DFT-r2SCAN run on cubic CaZrF6 (Fm-3m) finished: magnetic moment = 0.0 μB per atom
DFT-r2SCAN run on marcasite RuP₂ finished: magnetic moment = 0.0 μB per atom